{"formula": "NaZrNSe", "sg": "Pmmn", "xc": "DFT-r2SCAN", "density [g/cm³]": 4.58, "energy above competing phases [meV/atom]": -15, "cohesive energy [eV/atom]": 5.19}
{"formula": "Li3Ni3MnO8", "sg": "C2/m", "xc": "DFT-r2SCAN", "density [g/cm³]": 4.71, "energy above competing phases [meV/atom]": 32, "cohesive energy [eV/atom]": 4.63, "states at Fermi level [per eV per atom]": 0.25}
{"formula": "RbBaPt4", "sg": "Cmmm", "xc": "DFT-r2SCAN", "density [g/cm³]": 11.80, "states at Fermi level [per eV per atom]": 0.36}
{"formula": "Li2BaSi", "sg": "Pmmn", "experiment": "density = 2.99 g/cm³ (X-ray density)", "xc": "DFT-PBE", "density [g/cm³]": 3.02, "energy above competing phases [meV/atom]": -17, "cohesive energy [eV/atom]": 2.70, "states at Fermi level [per eV per atom]": 0.12}
{"formula": "K2MnAuF8", "sg": "C2/m", "xc": "r2SCAN+U+rVV10", "density [g/cm³]": 4.41, "energy above competing phases [meV/atom]": 34}
{"formula": "NiGeSe", "sg": "P213", "xc": "DFT-PBE", "density [g/cm³]": 6.98, "energy above competing phases [meV/atom]": 10, "cohesive energy [eV/atom]": 3.99, "states at Fermi level [per eV per atom]": 0.19}
{"formula": "K2SrPb", "sg": "P63/mmc", "xc": "r2SCAN+rVV10", "density [g/cm³]": 3.50, "energy above competing phases [meV/atom]": 54, "cohesive energy [eV/atom]": 2.03, "states at Fermi level [per eV per atom]": 0.09}
{"formula": "S4O7Cl6", "sg": "C2", "xc": "r2SCAN+D4", "density [g/cm³]": 2.21, "energy above competing phases [meV/atom]": 102}
{"formula": "La2NiAlI", "sg": "P-6m2", "xc": "DFT-r2SCAN", "density [g/cm³]": 5.71, "cohesive energy [eV/atom]": 4.37}
{"formula": "YHfTaO6", "sg": "P-1", "xc": "DFT-r2SCAN", "density [g/cm³]": 8.76, "energy above competing phases [meV/atom]": 83, "cohesive energy [eV/atom]": 7.50}
{"formula": "Rb2Pb2O5", "sg": "C2/m", "xc": "r2SCAN+rVV10", "density [g/cm³]": 7.14, "energy above competing phases [meV/atom]": 30, "cohesive energy [eV/atom]": 3.75}
{"formula": "RbMnCrS2", "sg": "Cccm", "xc": "DFT-r2SCAN", "density [g/cm³]": 3.83, "energy above competing phases [meV/atom]": 17, "cohesive energy [eV/atom]": 3.77}